According to DD-PBE0, Si self-diffusion along the Σ5 (310)[001] symmetric tilt grain boundary in diamond-cubic Si (charge 0) (remark: not checked against measurements; not relaxed in its magnetic state; a lower path may exist) has a V_Si migration barrier along [001] of 1.74 eV.